Simulation summary

Calculations on Hf at a Σ3(110) twist GB in bcc Mo (most compressed Mo substitutional site, solute coverage 1/0.84 nm⁻²) with r2SCAN (remark: this method missed its lab check) yield a segregation energy from a substitutional site in bulk Mo (negative if bound) of 0.10 eV.